## Te2TlY [I4/mcm]
DFT (LDA) results
remark: doubtful
reciprocal of the direction-averaged inverse hole effective mass: 0.226 m_e

## S3SeW2 [Cm]
PBE+D3(BJ) results
reciprocal of the direction-averaged inverse hole effective mass: 0.670 m_e

## Ge3O7Zn [C2]
DFT (r2SCAN) results
remark: doubtful
reciprocal of the direction-averaged inverse hole effective mass: 1.748 m_e

## AsGa6P5 [P-4m2], +1% axial strain along [100] at fixed cross-section
DFT-PBEsol results
reciprocal of the direction-averaged inverse hole effective mass: 0.189 m_e
elastic strain energy: 0.885 meV/atom
stress along the uniaxial loading direction (positive for tension): 1.559 GPa

## Cu2Al2Se3Te [C2], -0.8% uniaxial strain along [100]
DFT-PBEsol results
reciprocal of the direction-averaged inverse hole effective mass: 0.306 m_e

## HfO8Si3 [C2], +1.6% axial strain along [001] at fixed cross-section
DFT-PBE results
remark: doubtful
reciprocal of the direction-averaged inverse hole effective mass: 2.071 m_e

## CaO6SrTi2 [I-42m], (001)-plane biaxial strain: -4.5%
optB88-vdW results
reciprocal of the direction-averaged inverse hole effective mass: 0.864 m_e
elastic strain energy: 49.77 meV/atom
⟨σ_∥⟩ (tension positive): -15.82 GPa

## H2NaRb [P4/mmm]
DFT-PBE results
remark: doubtful
reciprocal of the direction-averaged inverse hole effective mass: 0.905 m_e

## HfO9Sr3TiZr [Amm2]
DFT (LDA) results
reciprocal of the direction-averaged inverse hole effective mass: 1.339 m_e

## Cl8SbTa [P2]
PBE+D3(BJ) results
reciprocal of the direction-averaged inverse hole effective mass: 1.801 m_e

## Br6PbTi, nanosheet
GLLB-SC results
reciprocal of the direction-averaged inverse hole effective mass: 1.205 m_e

## LiSiNO [Pca21]
vdW-DF-C09 results
reciprocal of the direction-averaged inverse hole effective mass: 1.998 m_e

## WMoS2Se2 [P-3m1], +1% uniaxial strain along [1-100]
r2SCAN+D3(BJ) results
reciprocal of the direction-averaged inverse hole effective mass: 1.050 m_e
elastic strain energy: 1.145 meV/atom
stress along the uniaxial loading direction (positive for tension): 2.004 GPa

## Ge2SeTe, nanosheet, in-plane uniaxial ε = +2%, ⊥ shortest lattice translation, other dimensions kept constant
DFT (LDA) results
reciprocal of the direction-averaged inverse hole effective mass: 0.217 m_e

## GeO8Si2Sn [C2], uniaxial [100] strain of -1.6%
DFT-PBEsol results
reciprocal of the direction-averaged inverse hole effective mass: 3.403 m_e
elastic strain energy: 0.564 meV/atom
stress along the uniaxial loading direction (positive for tension): -0.414 GPa

## Al2As3Ga [Imm2], uniaxial [100] strain of -2.4%
optB88-vdW results
reciprocal of the direction-averaged inverse hole effective mass: 0.189 m_e

## AsO8TaY2 [Cm], (100) in-plane biaxial strain of -3%, no out-of-plane cell relaxation
DFT-PBE results
remark: doubtful
reciprocal of the direction-averaged inverse hole effective mass: 4.666 m_e

## AlAs2Ga [P3m1], (0001)-plane biaxial strain: +2.4%
DFT-PBE results
reciprocal of the direction-averaged inverse hole effective mass: 0.105 m_e
elastic strain energy: 12.03 meV/atom
⟨σ_∥⟩ (tension positive): 3.321 GPa

## GePb2O6 [C222]
optB88-vdW results
remark: doubtful
reciprocal of the direction-averaged inverse hole effective mass: 5.990 m_e

## PtSn3S5Se3 [Pm]
optB88-vdW results
reciprocal of the direction-averaged inverse hole effective mass: 0.549 m_e

## O9Pb3SnTi2 [Pm], (001)-plane biaxial strain: -1%
DFT-PBEsol results
remark: doubtful
reciprocal of the direction-averaged inverse hole effective mass: 0.549 m_e

## CdIn2S4 [Fd-3m]
mBJ results
reciprocal of the direction-averaged inverse hole effective mass: 1.129 m_e
experiment: hole mass 0.3 m_e

## CsLaMoO5 [P4/nmm]
DFT-PBEsol results
reciprocal of the direction-averaged inverse hole effective mass: 2.796 m_e
polycrystalline shear modulus in the Voigt-Reuss-Hill approximation: 10.36 GPa
Hill Young's modulus E_H: 28.46 GPa
elastic stiffness constant C11: 102.4 GPa
elastic stiffness constant C12: 39.58 GPa

## cubic perovskite BaO3Zr
GLLB-SC results
remark: doubtful
reciprocal of the direction-averaged inverse hole effective mass: 1.536 m_e